As measured, AlN (P63mc) has an ionisation energy of 9.5 eV (air-exposed epitaxial film, unchanged after sputter and anneal, synchrotron ARUPS). According to DFT-HSE06, the (110) aluminum nitride surface in Fm-3m (slab thickness = 5.7 Å) has an ionization potential of 5.42 eV. According to DFT-PBEsol, the (010) surface of Nb2AsP in Imm2 (6.8 Å film) has a mean density of states in a window of roughly ±0.2 eV centred on EF of 0.642 states/eV per atom.